{"compound": "ordered In0.5Ga0.5S0.5Se0.5", "space_group": "R3m, no. 160", "system": "germanium substitutional on gallium (next to 1 In and 3 Se), substituted fraction x = 1/8", "method": "rVV10", "remark": "doubtful: the moment doesn't fit the electron count, so bands are partly filled on this k-mesh", "net μ_spin per cell [Bohr magnetons]": 0.557, "highest spin moment of any atom [Bohr magnetons]": 0.069}
{"compound": "cubic BaZrO3", "space_group": "Pm-3m", "system": "Si substituting for O, 4.17% Si", "method": "PBEsol", "net μ_spin per cell [Bohr magnetons]": 2, "highest spin moment of any atom [Bohr magnetons]": 0.682}
{"compound": "MgY2F8", "space_group": "C2/m, no. 12", "method": "HISS", "calculated Eg (direct) [eV]": 10.76}
{"compound": "In6GaP4As3", "space_group": "Cm, no. 8", "system": "neutral arsenic vacancy (next to 1 Ga and 3 In), 42-atom simulation cell", "method": "r2SCAN", "average outward movement of the atoms coordinating the defect site [angstrom]": -0.241, "maximum host-atom displacement Δr_max [angstrom]": 0.445}
{"compound": "MgCd4O5", "system": "(001) film, about 9 Å thick, with Ca for the outermost Cd", "method": "HSE06", "calculated energy band gap [eV]": 2.97}
{"compound": "ytterbium monophosphide", "space_group": "Fm-3m, no. 225", "system": "neutral hydrogen interstitial, phosphorus-rich, 32 atoms/cell", "method": "PBEsol", "defect formation energy [eV]": -0.21}
{"compound": "Sc2Pt2In", "space_group": "P4/mbm, no. 127", "system": "neutral scandium vacancy, 30-atom simulation cell", "method": "PBEsol", "density of states within about 0.4 eV of the Fermi energy [states/eV per atom]": 0.620}
{"compound": "MgMn2F6", "space_group": "R-3, no. 148", "system": "(10-11) slab, film thickness 9.2 Å", "method": "r2SCAN+rVV10", "highest spin moment of any atom [Bohr magnetons]": 4.330}
{"compound": "Rb3IrO4", "space_group": "I4/mmm", "system": "Pt substituting for Ir, 1 in 4", "method": "r2SCAN", "length of lattice vector a [angstrom]": 6.551, "length of lattice vector c [angstrom]": 7.394, "mean dopant–neighbour distance over the 4 closest atoms [angstrom]": 1.883, "ΔV_atom/V_atom [%]": 0.063}
{"compound": "ordered Zn0.6Cd0.2Hg0.2Se0.2Te0.8", "space_group": "Pm, no. 6", "method": "r2SCAN", "harmonic mean of the directional hole effective masses [m_0]": 0.173}
{"compound": "TaV2Ni", "space_group": "Ama2", "method": "TPSS", "remark": "doubtful: it includes the strain energy of another functional's geometry", "formation energy [eV atom⁻¹]": -0.08}
{"compound": "InSb2S4F", "system": "As substituting for Sb (5-fold site) in a sheet, 1 in 8", "method": "LDA", "remark": "doubtful: it includes the strain energy of another functional's geometry", "ΔE_sub [eV]": 0.45}
{"compound": "Co3Ag", "space_group": "P-6m2, no. 187", "system": "magnesium substitutional on silver, substituted fraction x = 1/9", "method": "r2SCAN+rVV10", "spin polarization around the Fermi energy [%]": -68.31}
{"compound": "Sc4AlN3", "space_group": "P6_3/mmc, no. 194", "method": "PBEsol", "formation energy [eV atom⁻¹]": -1.67}
{"compound": "Ag2Nb3Se6Te", "space_group": "Amm2, no. 38", "system": "(010) slab, film thickness 10.2 Å", "method": "r2SCAN", "remark": "doubtful", "density of states within about 0.2 eV of the Fermi energy [states/eV per atom]": 0.286}
{"compound": "HfPd2Au", "space_group": "P4/mmm, no. 123", "system": "(110) slab, film thickness 4.8 Å", "method": "TM", "remark": "doubtful: it includes the strain energy of another functional's geometry", "γ_surf [J/m²]": 1.66}
{"compound": "gallium antimonide", "space_group": "I-4m2, no. 119", "method": "r2SCAN+rVV10", "density of states within about 0.2 eV of the Fermi energy [states/eV per atom]": 0.366, "average vF [10⁵ m/s]": 12.63}
{"compound": "Li2SnF6", "space_group": "P42/mnm", "system": "neutral H interstitial, 36-atom cell, from the pure elements", "method": "SCAN", "remark": "doubtful: it includes the strain energy of another functional's geometry", "defect formation energy [eV]": 2.11}
{"compound": "BeHgZnS3", "space_group": "Imm2", "system": "(100) surface, 5.6 Å film", "method": "PBEsol", "conduction band minimum below the vacuum level [eV]": 4.14}
{"compound": "Ti4WCo3", "space_group": "P4/mmm, no. 123", "method": "MACE-MPA-0 (machine-learned potential)", "formation energy [eV atom⁻¹]": -0.28}
{"compound": "HPbOI", "space_group": "C2/m", "system": "sheet, 1 layer", "method": "LDA", "IP [eV]": 5.95}
{"compound": "Y2ZrP3", "space_group": "I4/mmm, no. 139", "system": "(100) slab, film thickness 9.7 Å", "method": "r2SCAN", "γ_surf [J/m²]": 1.53}
{"compound": "Mg4STe3", "space_group": "Pmm2", "system": "P substituting for S, 1 in 4", "method": "MACE-MPA-0 (machine-learned potential)", "ΔE_sub [eV]": 1.74}
{"compound": "CsB3H8", "space_group": "Cmcm", "system": "neutral H vacancy (site 1 of 3), 72-atom cell, from the pure elements", "method": "HSE06", "defect formation energy [eV]": 1.78}
{"compound": "ZrIr2Si", "system": "(001) film, about 10 Å thick (on the ordered crystal's own axes), with Co for the outermost Ir", "method": "PBEsol", "E_vac − EF [eV]": 4.04}
{"compound": "marcasite iron(II) disulfide", "space_group": "Pnnm, no. 58", "system": "(100) slab, film thickness 6.6 Å", "method": "optB88-vdW", "remark": "doubtful: it includes the strain energy of another functional's geometry", "γ_surf [J/m²]": 2.12}
{"compound": "Bi3SbSTe5", "space_group": "Cm, no. 8", "system": "neutral tellurium vacancy (site 3 of 5), 30 atoms per supercell, pure elements as reference", "method": "SevenNet-0+D3(BJ) (machine-learned potential)", "defect formation energy [eV]": 1.20}
{"compound": "BaIrPdIn2", "space_group": "Cmme", "system": "Zn substituting for In (5-fold site), 1 in 12", "method": "HSE06", "ΔE_sub [eV]": 0.15}
{"compound": "Sr3AsP", "space_group": "P3m1, no. 156", "method": "PBEsol", "theoretical density [g/cm³]": 3.994, "⟨dNN⟩ [angstrom]": 3.094, "mean nearest-neighbour (NN) distance of phosphorus for a coordination number of 8 [angstrom]": 3.209, "mean nearest-neighbour (NN) distance of arsenic for a coordination number of 8 [angstrom]": 3.223}
{"compound": "La4YSe5", "space_group": "I4/m, no. 87", "system": "(001) slab, film thickness 11.9 Å", "method": "SevenNet-l3i5 (machine-learned potential)", "γ_surf [J/m²]": 0.37}
{"compound": "PtNi2Al3", "space_group": "P4/mmm, no. 123", "system": "lead substitutional on aluminum (14-fold site), substituted fraction x = 1/12", "method": "r2SCAN", "density of states within about 0.4 eV of the Fermi energy [states/eV per atom]": 0.383}
{"compound": "LuFe2Si2", "space_group": "I4/mmm", "system": "(100) surface, 7.7 Å film", "method": "HSE06", "density of states within about 0.2 eV of the Fermi energy [states/eV per atom]": 0.278, "spin polarization around the Fermi energy [%]": 41.63, "highest spin moment of any atom [Bohr magnetons]": 2.702}